Relaxed structures from a DFT study of these cases:
- an In dangling bond (backed by two P and one O) with added F near the interface of Al2O3 on In-terminated InP(001)
- an In dangling bond (backed by two P and one O) near the interface of Al2O3 on In-terminated InP(001)

They can include metastable forms and reference structures, such as a clean host or a free molecule. Learned potentials proposed many of the starting structures, and made any amorphous part.

A periodic cell (Al58FHIn56O98P48), relaxed in HSE06:
262
Lattice="11.8136 0 0 0 11.8136 0 0.3338 0.4991 31.6408" pbc="T T T"
In 0.418 0.261 0.01
In 9.081 2.964 0.117
O 7.843 10.902 0.135
In 11.397 6.585 0.25
In 5.987 0.252 0.365
In 2.969 3.24 0.627
In 8.896 9.343 0.963
In 2.932 9.208 1.07
P 10.37 4.671 1.618
P 7.49 1.788 1.748
P 4.691 4.769 1.653
P 7.379 7.484 1.77
P 1.518 1.648 1.897
P 1.384 7.484 1.888
P 10.687 10.802 1.908
P 4.634 10.68 2.042
In 9.003 0.328 3.23
In 0.036 3.239 3.202
In 6.037 3.255 3.222
In 3.093 6.093 3.221
In 8.925 6.081 3.236
In 3.039 0.307 3.418
In 6.017 9.006 3.355
In 0.065 9.148 3.382
P 1.585 4.645 4.699
P 10.391 7.585 4.741
P 7.537 10.577 4.702
P 4.581 1.794 4.768
P 10.411 1.803 4.77
P 7.473 4.673 4.783
P 4.468 7.595 4.778
P 1.596 10.576 4.842
In 6.035 0.232 6.185
In 0.071 0.282 6.215
In 3.046 3.205 6.229
In 0.111 6.14 6.185
In 5.991 6.146 6.236
In 8.953 9.098 6.217
In 8.942 3.217 6.268
In 3.05 9.097 6.288
P 1.567 1.731 7.702
P 7.471 1.709 7.712
P 4.511 4.678 7.71
P 10.445 4.692 7.706
P 1.552 7.612 7.713
P 7.463 7.641 7.7
P 4.548 10.595 7.702
P 10.423 10.587 7.686
In 3.041 0.245 9.164
In 8.952 0.234 9.176
In 5.989 3.195 9.17
In 11.901 3.199 9.179
In 3.036 6.144 9.179
In 8.955 6.168 9.161
In 5.994 9.108 9.185
In 11.883 9.106 9.163
P 4.505 1.73 10.645
P 7.474 4.689 10.631
P 1.538 10.59 10.635
P 10.43 1.711 10.653
P 1.543 4.695 10.655
P 4.522 7.608 10.651
P 10.425 7.627 10.658
P 7.473 10.576 10.657
In 6.008 0.271 12.104
In 3.015 3.21 12.098
In 8.956 3.218 12.093
In 6.012 6.149 12.14
In 2.99 9.068 12.066
In 8.933 9.083 12.123
In 11.884 0.231 12.155
In 11.886 6.152 12.155
P 4.485 10.552 13.472
P 1.524 1.782 13.592
P 7.48 1.774 13.568
P 4.505 4.66 13.582
P 10.417 4.655 13.628
P 1.538 7.647 13.629
P 7.512 7.592 13.643
P 10.371 10.559 13.615
In 3.051 0.247 14.908
In 3.019 6.118 15.042
In 5.997 9.17 14.96
In 8.924 0.29 15.056
In 5.958 3.18 15.069
In 11.782 9.039 15.116
In 11.855 3.199 15.162
In 8.97 6.082 15.165
P 4.644 1.482 16.45
P 4.616 7.588 16.434
P 1.427 10.743 16.368
P 7.288 10.764 16.459
P 10.405 1.657 16.635
P 7.44 4.582 16.629
P 1.575 4.699 16.585
P 10.501 7.457 16.729
In 2.965 9.106 17.444
In 8.807 9.104 17.53
In 3.036 2.928 17.655
In 6.317 6.423 17.96
In 8.826 2.973 18.15
In 0.313 0.44 18.152
In 6.035 0.339 18.446
O 1.482 7.946 18.356
In 0.483 6.155 18.454
O 7.286 8.098 18.59
O 1.487 2.027 18.774
O 7.749 1.399 19.137
O 4.407 3.31 19.159
H 9.586 4.023 19.29
O 2.672 10.128 19.3
O 8.606 10.216 19.345
O 4.306 0.667 19.75
O 3.32 5.969 19.68
Al 1.296 8.992 19.741
O 5.617 10.242 19.8
O 0.649 4.578 19.904
Al 7.117 9.281 19.909
Al 4.547 4.811 20.006
O 6.021 5.814 19.957
O 11.405 9.332 19.997
O 11.501 11.775 20.065
Al 1.083 2.904 20.236
Al 10.073 10.634 20.314
Al 3.957 10.833 20.315
O 11.687 6.925 20.611
Al 4.342 2.22 20.736
Al 7.928 1.41 20.946
O 11.375 2.446 21.016
O 6.212 2.174 21.12
O 2.231 8.316 21.093
O 2.558 2.916 21.219
Al 3.025 6.786 21.152
O 9.492 0.431 21.317
Al 0.381 5.476 21.388
O 7.108 8.215 21.374
Al 6.152 6.695 21.531
Al 10.927 8.314 21.488
O 4.703 4.003 21.593
O 9.526 9.519 21.592
O 8.492 3.045 21.693
Al 11.339 0.762 21.764
O 3.136 10.642 21.976
Al 10.215 3.234 22.138
Al 6.654 3.661 22.122
O 2.046 5.628 22.137
O 4.488 6.871 22.135
O 7.268 11.954 22.125
O 4.233 1.16 22.333
O 10.861 4.873 22.397
O 1.191 0.896 22.538
Al 3.017 4.056 22.586
O 6.865 5.423 22.552
O 9.811 7.363 22.62
Al 2.114 9.246 22.617
Al 8.423 8.548 22.667
O 0.296 9.022 22.669
Al 5.912 1.065 22.788
Al 8.915 11.504 22.995
Al 2.807 12.13 22.977
O 10.811 11.438 23.176
O 10.92 2.32 23.478
O 6.444 2.664 23.567
Al 10.161 5.998 23.646
O 1.558 3.703 23.74
O 2.854 8.092 23.763
O 8.482 9.965 23.84
Al 0.961 2.026 23.945
O 4.085 4.718 23.894
Al 3.782 6.546 23.96
O 7.567 7.681 24.015
Al 11.708 10.184 23.965
O 8.789 1.1 24.139
O 1.719 10.297 24.224
Al 7.14 6 24.261
O 6.108 0.421 24.548
O 2.729 1.201 24.535
O 8.851 5.175 24.464
O 11.625 6.336 24.605
Al 7.289 1.72 24.77
Al 1.108 5.093 24.815
O 5.269 6.84 24.855
Al 10.223 1.671 25.125
Al 2.325 8.93 25.229
O 2.527 5.985 25.335
Al 8.118 8.936 25.278
O 12.012 1.443 25.421
Al 4.969 4.489 25.406
O 6.699 4.736 25.43
O 10.903 9.53 25.386
O 6.301 9.544 25.568
O 9.367 7.566 25.793
Al 8.451 4.127 25.935
Al 11.274 7.734 25.89
O 10.168 3.35 26.047
Al 6.043 11.23 25.999
Al 3.622 1.341 26.055
Al 5.343 8.154 26.056
O 7.791 2.477 26.215
O 4.484 2.933 26.181
O 1.018 4.282 26.399
O 1.161 8.303 26.365
O 3.655 8.728 26.351
O 9.688 0.465 26.474
O 4.534 11.777 26.697
O 8.513 9.727 26.876
Al 10.195 10.511 26.855
Al 0.661 0.944 26.999
Al 2.542 5.187 27.048
O 4.412 5.292 26.996
O 11.008 6.49 27.241
O 12.009 11.127 27.175
O 2.333 1.326 27.326
Al 11.438 3.6 27.281
Al 9.239 6.636 27.282
O 6.484 7.452 27.263
O 6.903 12.058 27.355
O 8.532 5.049 27.483
Al 8.389 1.269 27.588
Al 2.546 8.094 27.737
Al 4.651 3.586 27.941
O 11.501 1.99 28.055
O 1.85 6.468 28.08
Al 7.581 8.897 28.249
Al 5.482 6.302 28.274
O 2.905 3.932 28.394
O 10.747 9.411 28.378
O 4.101 7.53 28.531
Al 5.425 12.018 28.506
O 4.737 1.971 28.627
Al 12.03 6.167 28.603
O 5.991 9.7 28.638
O 6.023 4.571 28.675
O 8.761 7.504 28.68
Al 0.359 10.332 28.712
O 8.448 2.65 28.75
Al 7.773 4.214 28.935
O 11.949 4.412 28.855
O 1.914 9.454 28.864
Al 3.08 1.434 28.956
O 9.212 12.107 29.003
O 3.747 11.643 29.271
Al 10.663 1.19 29.441
Al 5.111 8.525 29.59
Al 1.645 3.786 29.679
Al 9.925 8.462 29.665
O 8.405 9.588 29.741
O 11.859 11.687 29.812
O 6.066 7.063 29.936
O 11.376 7.103 29.865
Al 2.929 10.35 30.032
Al 8.047 11.263 30.034
O 6.458 12.063 29.987
O 1.939 2.078 30.107
O 8.103 4.776 30.628
O 4.07 9.238 30.776
O 10.763 2.098 30.941
O 2.006 4.741 31.058
O 10.352 8.629 31.396
O 2.094 10.91 31.454
F 4.755 2.272 31.622
In 6.854 6.215 31.627
